Simulation summary

r2SCAN run on monoclinic La3Ni4Cu2 (space group C2/m, no. 12) finished: elastic tensor component C44 = 30.4 GPa, elastic tensor component C55 = 16.5 GPa, elastic tensor component C66 = 18.6 GPa, elastic tensor component C15 = -8.7 GPa, elastic tensor component C25 = 3.3 GPa, elastic tensor component C35 = 6.7 GPa